DFT results

DFT (PBEsol) run on a-SiO₂ surface at a coverage of 4.1 OH/nm², band of the Si-O stretch of O bonded to Hf and Si (mixed with the Si-O stretch of OH bonded to Si; the lower in wavenumber of 2 such; 4 modes per cell) at the reacting site after the step O-H* + (O)2Hf(C5H5)(NMe2)* → (O)3Hf(C5H5)* + HNMe2 (earlier: HfCp(NMe2)3 binds at O-H and loses NMe2 as HNMe2, then the grafted group loses NMe2 as HNMe2 to another O-H), 1.5 nm² supercell (remark: one small patch, and a learned potential made the glass; the product may have lower forms) finished: d_avg of the bonds involved in the stretching mode = 1.626 Å